gas-phase dissociative electron attachment e⁻ + TeH(iPr) → Te(iPr)⁻ + H by CCSD(T)//ωB97X-D3(BJ) (remark: not checked against measurements) → thermochemical threshold energy at 0 K 0.93 eV
organosilicate glass (SiCOH) with CH3/Si = 1/3 (Si30C10O55H30 model), one Kr atom, most stable site in a single supercell, center 2.74 Å from the nearest unperturbed host atom, shortest guest–host distance d(Kr–H) = 3.02 Å by rev-vdW-DF2 on r2SCAN+rVV10 geometries (remark: not checked against measurements; the glass is a bond-switching model) → solution energy (from the free gas, negative if bound) -0.24 eV
gas-phase dissociative electron attachment e⁻ + Ni(MeCp) → Ni + MeCp⁻ by CCSD(T)//ωB97X-D3(BJ) (remark: not checked against measurements) → thermochemical threshold energy at 0 K 1.52 eV
bare Ru(0001) versus methylated amorphous SiO2 (a model of SiOCH), with 2.8 Si-CH3 and 1.4 OH per nm², initial uptake of RuO4 after the inhibitor 2,2,6,6-tetramethyl-3,5-heptanedione (enol) (100 Pa; a full layer wherever it stays), under 10 Pa of precursor by transition-state theory on optB88-vdW//r2SCAN+rVV10 (no better than guessing on published processes) (remark: r2SCAN+rVV10 missed its lab check on sticking probabilities; first steps on ideal surfaces, not a film's selectivity; one patch of a glass that a learned potential made; the slab may have a lower form; this approach missed its lab check on selectivity; uptake on Ru(0001) is rough; uptake on SiOCH may be too low) → log10 of the uptake rate on Ru(0001) over that on SiOCH (150 °C) 12.0, log10 of the uptake rate on Ru(0001) over that on SiOCH (250 °C) 10.5, log10 of the uptake rate on Ru(0001) over that on SiOCH (350 °C) 9.5
gaseous Co(O)H⁺, rearranged, cation of: hydridooxocobalt by ωB97M-V//ωB97X-D3(BJ) → ground-state spin multiplicity 4
gallium phosphide, Ru-on-Ga substitution (RuGa) by DD-RSH-CAM → emission width at 300 K (hole capture at charge -1) 0.30 eV
In2O3(001) (bixbyite, Ia-3) with an amorphous Al2O3 overlayer, model's 48 O atoms bonded to three Al in the amorphous Al2O3 in a stack by PBEsol on HSE06 geometries (remark: atoms' shifts narrowly missed their lab check; one small model of the interface; includes this model's interface dipole) → mean initial-state O 1s binding-energy shift (relative to the mean line inside the bixbyite In2O3) -0.40 eV, lowest initial-state O 1s binding-energy shift (relative to the mean line inside the bixbyite In2O3) -1.50 eV, highest initial-state O 1s binding-energy shift (relative to the mean line inside the bixbyite In2O3) 0.46 eV
niobium disilicide (#180), randomly distributed substitutional Si on Nb sites, defect-to-lattice-site ratio 3.2:100, corresponding to 10% of the niobium positions by PBEsol (remark: many defects may have changed form on relaxing) → typical distance from Nb to the nearest Nb 3.22 Å, typical distance from Nb to the nearest Si 2.60 Å, typical distance from Si to the nearest Si 2.55 Å